## YScGa2N4 (yttrium scandium gallium nitride) in R3m
DFT (r2SCAN) results
hole conductivity effective mass (directional harmonic mean): 0.621 m0

## C12H4Cl4S4 in P21/c, at 2 GPa
rVV10 results
remark: doubtful
hole conductivity effective mass (directional harmonic mean): 4.954 m0

## tin disulfide (SnS2) in R-3m, under an applied pressure of 2 GPa
rev-vdW-DF2 results
hole conductivity effective mass (directional harmonic mean): 0.642 m0

## neon (Ne) in Fm-3m
HSE06+D3 results
remark: doubtful: two programs disagree under rVV10
hole conductivity effective mass (directional harmonic mean): 5.896 m0

## Rb2PdH6 (rubidium palladium hydride) in Fm-3m
LDA+SOC results
remark: doubtful
hole conductivity effective mass (directional harmonic mean): 1.939 m0

## rocksaline MgWN2
DFT (LDA) results
hole conductivity effective mass (directional harmonic mean): 0.364 m0

## KTO (KTaO3) in Pm-3m
hybrid DFT (HSE06) results
remark: doubtful
hole conductivity effective mass (directional harmonic mean): 1.393 m0

## C6H2F4O2 in P2_1/c, +1% (010) biaxial strain
DFT (LDA) results
remark: doubtful
hole conductivity effective mass (directional harmonic mean): 7.790 m0

## CS14 in R-3m, under an applied pressure of 2 GPa
r2SCAN+D3(BJ) results
hole conductivity effective mass (directional harmonic mean): 2.544 m0

## Cs2ScI5 (cesium scandium iodide) in P4/mmm
DFT-PBEsol results
remark: doubtful
hole conductivity effective mass (directional harmonic mean): 0.787 m0

## Ga2Te5 in I4/m, +2.25% shear strain between [001] and [100]
DFT-PBEsol results
remark: doubtful
hole conductivity effective mass (directional harmonic mean): 0.289 m0

## H4MnAs3NS6 in R3
DFT (r2SCAN) results
hole conductivity effective mass (directional harmonic mean): 1.907 m0
highest spin magnetic moment among all atomic sites: 4.441 Bohr magnetons

## calcium peroxide (CaO2) in Pna2_1
OFR2 results
remark: doubtful
hole conductivity effective mass (directional harmonic mean): 3.525 m0

## Na2InBiCl6 in R3, on the lattice of Na2InBiBr6
DFT (r2SCAN) results
hole conductivity effective mass (directional harmonic mean): 1.052 m0

## A-type lanthana
WC results
remark: doubtful
hole conductivity effective mass (directional harmonic mean): 1.899 m0

## C8H8O2Se2 in P-1, same cell size and shape as C8H8O2S2
r2SCAN+D3(BJ) results
remark: doubtful
hole conductivity effective mass (directional harmonic mean): 3.084 m0

## Cu4CdHgBr8 (copper cadmium mercury bromide) in Amm2
GFN1-xTB (tight binding) results
remark: doubtful
hole conductivity effective mass (directional harmonic mean): 3.616 m0

## Ca4SnTe5 (calcium tin telluride) in I4/mmm, under an applied pressure of 3 GPa
DFT-PBEsol results
hole conductivity effective mass (directional harmonic mean): 0.077 m0

## GaAlN2 (gallium aluminum nitride) in Cm, -2.4% (001) biaxial strain
GLLB-SC results
hole conductivity effective mass (directional harmonic mean): 0.724 m0

## C4H14I2CoN2O6 in P2_1/c
DFT-PBEsol results
remark: doubtful
hole conductivity effective mass (directional harmonic mean): 4.627 m0

## C6H8O4 in P1, under an applied pressure of 4 GPa
r2SCAN+D3(BJ) results
remark: doubtful: the cell's symmetry or starting geometry may have kept it from a lower structure
hole conductivity effective mass (directional harmonic mean): 4.312 m0

## K3SeO4F in P-43m
DFT (r2SCAN) results
remark: doubtful: two programs disagree under PBEsol
hole conductivity effective mass (directional harmonic mean): 5.339 m0

## magnesium metagermanate (MgGeO3) in P2_1/m, [010] axis strained uniaxially by +3%
r2SCAN+D3(BJ) results
remark: doubtful
hole conductivity effective mass (directional harmonic mean): 3.500 m0

## Ge2Bi2S5 in Cm
DFT (r2SCAN) results
hole conductivity effective mass (directional harmonic mean): 0.609 m0

## CuGa2PS2 in I-4m2, [001] axis strained uniaxially by +1.5%
TM results
hole conductivity effective mass (directional harmonic mean): 0.371 m0
strain energy per atom: 0.725 meV atom⁻¹
tension-positive uniaxial stress: 0.956 GPa

## Cu2SO3 in P21/c, -0.8% biaxial strain in the (010) plane
DFT (r2SCAN) results
remark: doubtful
hole conductivity effective mass (directional harmonic mean): 5.731 m0

## C10H6F6N2O2 in P-1
DFT (LDA) results
remark: doubtful
hole conductivity effective mass (directional harmonic mean): 6.589 m0

## La2AgAuO4 in P-1, +2% uniaxial strain along [010]
r2SCAN-L results
remark: doubtful
hole conductivity effective mass (directional harmonic mean): 0.908 m0

## Sn3Ge3Cl16 in P1, +3% uniaxial strain along [100]
r2SCAN+rVV10 results
hole conductivity effective mass (directional harmonic mean): 1.181 m0
strain energy per atom: 1.937 meV atom⁻¹
tension-positive uniaxial stress: 0.754 GPa

## calcium orthostannate (Ca2SnO4) in I4/mmm
DFT (r2SCAN) results
hole conductivity effective mass (directional harmonic mean): 1.291 m0

## CdPb4Se5 (cadmium lead selenide) in I4/mmm
optPBE-vdW results
hole conductivity effective mass (directional harmonic mean): 0.273 m0

## AsCl5 in P21/c, on the lattice of SbCl5
r2SCAN+D3(BJ) results
remark: doubtful
hole conductivity effective mass (directional harmonic mean): 4.829 m0